First-principles data

r2SCAN+rVV10 predicts that the reaction CH3* + H* → CH4(g) (recombinative desorption) at a threefold atom at the trench's edge and the dimer atom that it bears (Ga-CH3 and As-H) on otherwise clean GaAs(001)-β2(2×4) (2.55 nm² cell) (remark: this method missed its lab check on barriers; a higher saddle may lie on the way; the surface rearranged as it relaxed) has an activation energy of 1.74 eV and an energy barrier of the reverse surface reaction, from adsorbed products of 1.92 eV.
ωB97M-V//ωB97X-D3(BJ) predicts that the gas-phase dissociative electron attachment e⁻ + SiEt2 → SiEt⁻ + C2H5 (remark: not checked against measurements) has a thermochemical onset at 0 K of 2.27 eV.
r2SCAN+rVV10//rev-vdW-DF2 predicts that the reaction Ni(CH3CH(CH3)NC(CH2)NCH(CH3)CH3)* → Ni* + CH3CH(CH3)NC(CH2)NCH(CH3)CH3* on Ni/Si-terminated NiSi(111) (remark: the same calculation in rev-vdW-DF2 missed its lab check) has an Ea from the adsorbed reactant of 0.77 eV.
Experiment gives NbSi2 (P6222) a work function of 4.18 eV (298 K). r2SCAN+rVV10//rev-vdW-DF2 gives NbSi₂(10-11) (P6₄22, no. 181) (outer planes as cut: NbSi/Si/Si2/Si at depths of 0.0/0.5/1.2/1.8 Å) (remark: not checked against measurements) a workfunction of 4.06 eV.